Computed values

[r²SCAN+rVV10] Al monomer on Pt(111) (remark: the program warned about an electronic state): distance to the nearest Pt atom (at the easiest hop's saddle) = 2.33 Å, height above the clean surface's outermost atom (at the easiest hop's saddle) = 1.77 Å, Bader charge (at the easiest hop's saddle) = 1.47 e, magnitude of its Hirshfeld spin moment (at the easiest hop's saddle) = 0.00 μB